| compound | symmetry | theory | remark | result |
|---|---|---|---|---|
| Al₈As₇N | No. 216 | r2SCANh | - | magnetic moment 0.00 μB per atom |
| BaSr₄U₃O₁₄(111) | No. 64 | r2SCAN | may be polar | surface energy 1.11 J/m² |